According to PBEsol, K2PbMnV2O8 (No. 164) (keeping the K2BaMnV2O8 lattice) has a total magnetic moment per atom of 0.36 Bohr magnetons per atom.